DFT results

PBE+D3(BJ) predicts that the neutral point defect V_Se (site 3 of 3) in ordered PtS0.5Se1.5 (Pm, no. 6) (24-atom simulation cell, with respect to the elemental phases) has a defect formation energy of 2.0 eV.
r2SCAN meta-GGA predicts that the neutral point defect V_Ti in TiTa3 (Fm-3m, no. 225) (32-atom supercell, Ti-rich conditions) (remark: doubtful: it includes the strain energy of another functional's geometry) has a defect formation energy of 2.4 eV.
PET-OMat-S (machine-learned potential) gives the neutral point defect V_Ge in beta-Ge3N4 (28-atom supercell, Ge-rich conditions) a defect formation energy of 8.9 eV.
PET-OMAD-S (machine-learned potential) gives the neutral point defect V_Mo in Mo2TiSi6 (C222, no. 21) (36-atom simulation cell, with respect to the elemental phases) a defect formation energy of 3.4 eV.